Calculated properties

Compound & Symmetry & Theory & Result \\
\hline
ordered Cd$_{0.125}$Zn$_{0.875}$Se & F-43m, no. 216 & r2SCAN & nearest neighbours (Zn–Se) 2.45 Å; nearest neighbours (Cd–Se) 2.60 Å \\
BaMn$_{2}$O(PO$_{4}$)$_{2}$ & C2, no. 5 & r²SCAN+U & nearest neighbours (P–O) 1.51 Å; nearest neighbours (Mn–O) 1.81 Å; nearest neighbours (Ba–O) 2.74 Å \\
chalcopyrite AgInSe$_{2}$ & I-42d, no. 122 & r²SCAN+rVV10 & nearest neighbours (In–Se) 2.60 Å; nearest neighbours (Ag–Se) 2.64 Å \\
Hf2Co12P7 & P-6 & r2SCAN & nearest neighbours (Co–P) 2.11 Å; nearest neighbours (Hf–P) 2.74 Å \\
WO3 & P-421m & r2SCAN & nearest neighbours (W–O) 1.76 Å \\
Nb3SBr3Cl4 & P3m1 & r²SCAN+rVV10 & nearest neighbours (Nb–S) 2.39 Å; nearest neighbours (Nb–Br) 2.54 Å; nearest neighbours (Nb–Cl) 2.56 Å \\
ScC & Pnma, no. 62 & r2SCAN & nearest neighbours (C–C) 1.57 Å; nearest neighbours (Sc–C) 2.28 Å \\
VOF$_{3}$ & P2$_{1}$/c, no. 14 & r²SCAN+rVV10 & nearest neighbours (V–O) 1.61 Å; nearest neighbours (V–F) 1.71 Å \\
Bi & I4/mmm, no. 139 & r²SCAN+rVV10 & nearest neighbours (Bi–Bi) 3.05 Å \\
TaSe$_{3}$ & P2$_{1}$/m, no. 11 & r²SCAN+rVV10 & nearest neighbours (Se–Se) 2.57 Å; nearest neighbours (Ta–Se) 2.61 Å \\
BaSi$_{2}$O$_{5}$ & C2/c, no. 15 & r2SCAN & nearest neighbours (Si–O) 1.58 Å; nearest neighbours (Ba–O) 2.69 Å \\
YBiCl$_{6}$ & C2, no. 5 & r²SCAN+rVV10 & nearest neighbours (Y–Cl) 2.64 Å; nearest neighbours (Bi–Cl) 2.72 Å \\